clean Mo(110), reaction MoCl5 → MoCl4* + Cl* at a full inhibitor layer of (dimethylamino)trimethylsilane (bound by SiMe3(NMe2) → SiC5H14N* + ½ H2; 2.0 per nm²), less one molecule per cell,, 1.54 nm² cell, gas at 10 Pa by transition-state theory on r2SCAN+rVV10 (remark: not checked against measurements; an upper limit; with estimated vibrations) => log10 of the reaction probability per collision (400 °C) 0.0
bare (100) face of TiN, reaction [C2H5O]* + MoOCl4 → Cl* + [C2H5O]MoOCl3 at a full inhibitor layer of ethanol (bound by EtOH → C2H5O* + ½ H2; 6.7 per nm²), less one molecule per cell,, 1.78 nm² cell, gas at 10 Pa by transition-state theory on optB88-vdW//r2SCAN+rVV10 (remark: not checked against measurements; no saddle was found; the products lie above the transition state; with estimated vibrations) => log10 of the reaction probability per collision (400 °C) 0.0
a-Si$_3$N$_4$ surface bearing 4.3 NH$_2$ groups and 4.3 NH groups per nm², reaction N-H* + Si2Cl6 → N-Si(SiCl3)Cl2* + HCl, 1.16 nm² cell, gas at 10 Pa by transition-state theory on optB88-vdW//r2SCAN+rVV10 (remark: r2SCAN+rVV10 missed its lab check on sticking probabilities; its edge-sharing tetrahedra may be unusually reactive; one patch of a glass that a learned potential made; the slab has a lower form) => log10 of the reaction probability per collision (250 °C) -0.9
clean W(110), reaction MoCl5 → MoCl4* + Cl* at a full inhibitor layer of trimethylamine (bound by NMe3 → C3H8N* + ½ H2; 3.4 per nm²), less one molecule per cell,, 1.48 nm² cell, gas at 10 Pa by transition-state theory on optB88-vdW//r2SCAN+rVV10 (remark: not checked against measurements; an unconfirmed saddle; with estimated vibrations) => log10 of the reaction probability per collision (400 °C) 0.0